DFT-PBE run on Tb5Ni2Bi (space group I4/mcm) finished: average volume per atom = 25 A^3/atom
PET-OMAD-S (machine-learned potential) run on VC (vanadium monocarbide) (space group P6_3/mmc) finished: lowest zone-centre optic mode frequency (negative when imaginary) = 284.9 cm⁻¹